Computed values

| crystal | space group | system | method | remark | principal component of A(¹⁷O) with the smallest absolute value [MHz] | ¹⁷O HFC principal value Aii (second largest in magnitude) [MHz] | ¹⁷O A-tensor eigenvalue of largest magnitude [MHz] | core-polarisation term of the isotropic ¹⁷O HFCC [MHz] |
|---|---|---|---|---|---|---|---|---|
| theta-Al2O3 | - | pair made of hafnium at the aluminum position and magnesium at the aluminum position, charge +1, spin 1/2, on the Al site with 6 O at a mean 1.93 Å and the Al site with 6 O at a mean 1.93 Å, about C1 symmetry, nucleus: O with 3 Al at 1.77 to 1.87 Å, 2.6 Å from the atom with the most spin | DFT-HSE06 | HSE06, which gave the structure, may spread the hole too far | -0.26 | -0.45 | -37.4 | 9.98 |
| m-HfO2 | - | pair made of lanthanum at the hafnium position and tantalum at the hafnium position, charge -1, spin 1/2, about C1 symmetry, nucleus: O with 1 Ta at 2.04 Å and 2 Hf at 2.08 to 2.13 Å, 2.04 Å from the atom with the most spin | DFT-HSE06 | - | -3.07 | 6.26 | 8.29 | 0.86 |
| ordered Hf0.5Zr0.5O2 | Pc | pair made of fluorine at the oxygen position and lanthanum at the hafnium position, polar orthorhombic phase, Hf and Zr in alternate (001) planes, charge +1, spin 1/2, on the O site with 1 Hf and 2 Zr at a mean 2.11 Å, about C1 symmetry, nucleus: O with 2 Hf at 2.03 to 2.15 Å and 1 Zr at 2.16 Å, 4.55 Å from the atom with the most spin | DFT-HSE06 | a lower, rearranged state exists | 0.32 | 0.41 | -10.6 | 3.00 |
| monoclinic ZrO2 | P2_1/c | pair made of carbon at the oxygen position and strontium at the zirconium position, charge -1, spin 1/2, on the O site with 3 Zr at a mean 2.09 Å, about C1 symmetry, nucleus: O with 3 Zr at 2.07 to 2.10 Å, 2.76 Å from the atom with the most spin | DFT-HSE06 | - | -9.81 | -9.91 | -23.4 | 3.47 |